First-principles data

We ran DFT-r2SCAN on Al3AgPa2 in #194 and found that its sizes of spin moments (with spin-orbit coupling, Pa) is 0.35 μB.

When Cr2N9H24I3 in #194 is calculated with r²SCAN+rVV10, the sizes of spin moments (with spin-orbit coupling, Cr) is 2.41 μB.

When V2AmO5 in #59 is calculated with r²SCAN+U, the sizes of spin moments (with spin-orbit coupling, Am) is 5.55 μB, the sizes of spin moments (with spin-orbit coupling, V) is 0.99 μB and the net spin moment (with spin-orbit coupling) is 8.85 μB per formula unit.

When SnScNi2O6 in #146 is calculated with r²SCAN+U, the sizes of spin moments (with spin-orbit coupling, Ni) is 1.46 μB and the net spin moment (with spin-orbit coupling) is 3.00 μB per formula unit.

We ran DFT-r2SCAN on IrCo in #12 and found that its sizes of spin moments (with spin-orbit coupling, Co) is 2.09 μB, its sizes of spin moments (with spin-orbit coupling, Ir) is 0.52 μB and its net spin moment (with spin-orbit coupling) is 2.48 μB per formula unit.

We ran DFT-r2SCAN on Pt2CoMg in #123 and found that its sizes of spin moments (with spin-orbit coupling, Co) is 2.22 μB, its sizes of spin moments (with spin-orbit coupling, Pt) is 0.21 μB and its net spin moment (with spin-orbit coupling) is 2.49 μB per formula unit.

We ran DFT-r2SCAN on AgTlF5 in #71 and found that its sizes of spin moments (with spin-orbit coupling, Ag) is 0.50 μB.

We ran r²SCAN+rVV10 on W2TaSe2S4 in #156 and found that its sizes of spin moments (with spin-orbit coupling, Ta) is 0.34 μB and its net spin moment (with spin-orbit coupling) is 0.76 μB per formula unit.